A neutral Bi vacancy (site 3 of 3) in Ba5Bi3O (space group Fmmm) (36-atom cell) was studied in AM05, where its computed max. energy gap near E$_{F}$ equals 0.300 eV.